Calculated properties

formula, symmetry, method, elastic constant C33 [GPa], elastic constant C44 [GPa]
PbSi4Ge5, "I-4m2, tetragonal", GFN1-xTB (tight binding), 101.3, 37.19